crystal & space group & system & functional & remark & effective mass of electrons [m_e] & experiment \\
\hline
rutile stannic oxide & - & (001) in-plane biaxial strain of -2% & DFT (PBE) & - & 0.17 & unstrained SnO2 (P42/mnm): electron mass = 0.3 m_e (density-of-states) \\
ScSbTe3 & Cc, No. 9 & - & DFT (PBE) & - & 0.61 & - \\
Ag3Bi2SbS6 & P-3m1, No. 164 & - & DFT (PBE) & doubtful: the gap is so narrow that the bands may be inverted & 0.23 & - \\
B2AsSb & R3m & on the lattice of B2PSb & r2SCAN meta-GGA & - & 0.29 & - \\
ordered PbZr0.5Hf0.5O3 & I4mm, No. 107 & - & LAK & - & 0.34 & - \\
Al6Se5S & Cm & - & r²SCAN+D4 & doubtful & 0.47 & - \\
TiO2 & P3121 & -1% uniaxial strain along [0001] & DFT (PBE) & - & 1.19 & unstrained TiO2 (anatase, I41/amd): electron mass = 1 m_e (single crystal) \\
cadmium(II) fluoride & - & 2D form, uniaxial strain of +0.8% parallel to the shortest primitive vector & DFT (PBEsol) & - & 0.56 & - \\
ordered Ge0.5Sn0.5O2 & Cmmm, No. 65 & - & DFT (PBEsol) & - & 0.19 & - \\
Mg3Ti2O7 & Cmc2_1, No. 36 & (001) in-plane biaxial strain of +2.4% & PW91 & - & 2.61 & - \\
Pb4Sn3Se7 & R-3m, No. 166 & - & vdW-DF & doubtful & 0.14 & - \\
ordered In0.75Ga0.25S & - & 2D form & DFT (PBEsol) & - & 0.24 & - \\
Li2TaNbO6 & R-3 & -3.6% uniaxial strain along [0001] & DFT (PBEsol) & doubtful & 0.62 & - \\
ScCu2InO4 & C2/m & -4.5% biaxial strain in the (010) plane & DFT-LDA & - & 0.52 & - \\
ScInN2 & R-3m & - & DFT (PBEsol) & - & 0.69 & - \\
ordered WS1.75Te0.25 & Cm, No. 8 & uniaxial strain ε = +0.8% along [100] & GFN1-xTB (tight binding) & - & 0.85 & - \\
ZrSiC2 & P6_3mc, No. 186 & - & PW91 & - & 0.22 & - \\
CdPbO2 & - & 2D form, both in-plane lattice constants changed by +2% & DFT (PBEsol) & - & 0.65 & - \\
PbLiOF & P4/nmm, No. 129 & - & DFT (PBE) & - & 0.94 & - \\
silicon carbide & P3m1, No. 156 & (10-10) in-plane biaxial strain of -3% & PBE+D3(BJ) & - & 0.35 & unstrained SiC (alpha, wurtzite, P63mc): electron mass = 0.6 m_e (300 K) \\
rhombohedral rubidium germanium iodide & R3m, No. 160 & +3% biaxial strain parallel to (10-10), zero out-of-plane strain & DFT (PBEsol) & doubtful: the k-mesh, or the interpolation on it, may be too coarse & 0.16 & - \\
alpha-cristobalite-like carbon dioxide & - & - & DFT (PBE) & - & 1.02 & - \\
Ti2Sn3O10 & Cmmm, No. 65 & strained +3% in shear between [001] and [010] & DFT (PBE) & - & 0.76 & - \\
ordered Ga0.8Al0.2As & I-4, No. 82 & - & DFT (PBE) & - & 0.03 & - \\